DFT results

Compound & Space group & System & Theory & Remark & Result \\
\hline
tetragonal Nb$_2$CN & #129 & [001] axis strained by -2.4%, remaining dimensions unchanged & LDA & - & DOS near E$_F$ (about ±0.2 eV) 0.413 states/eV per atom \\
monoclinic SnZnSi$_2$O$_6$ & #15 & +2.25% (100) biaxial strain & PBEsol & - & volume 13.8 A^3/atom \\
rhombohedral ZrTi$_3$N$_4$ & #166 & - & PBE & - & volume 10.2 A^3/atom \\
tetragonal W$_3$MoO$_{12}$ & #75 & - & r²SCAN & doubtful: it includes the strain energy of another functional's geometry & formation energy from the elements -2.22 eV/atom \\
tetragonal Hf$_2$GeSiO$_8$ & #82 & - & r²SCAN & doubtful & hole effective mass (harmonic mean over directions) 1.477 m₀ \\
CaF2-type cobalt disilicide & - & +2% (001) biaxial strain & PBEsol & without LO-TO splitting & highest Γ-point phonon frequency 363 1/cm \\
cubic MnNiAlSn & #216 & - & PW91 & doubtful: it includes the strain energy of another functional's geometry & formation energy from the elements 0.15 eV/atom \\
monoclinic AlPS$_2$Te$_2$ & #5 & - & PET-OMAD-S+D3(BJ) (machine-learned potential) & without LO-TO splitting & highest Γ-point phonon frequency 501 1/cm \\